Simulation summary

Task: estimate the r²SCAN result for Ca₂PtRhO₆ in C2/m, monoclinic.
Answer: bulk modulus 173 GPa